sapphire (Al2O3), (Hf(Al) + O(i)) complex, charge +2, spin 1/2, about C1 symmetry, nucleus: O with 4 Al at 1.89 to 1.95 Å, 2.27 Å from the atom with the most spin / r²SCAN on HSE06 geometries (remark: in a test radical the isotropic part was over 25% off the all-electron value) / isotropic ¹⁷O hyperfine coupling a -9.75 MHz / axial ¹⁷O hyperfine coupling b (A∥ = a + 2b) -9.56 MHz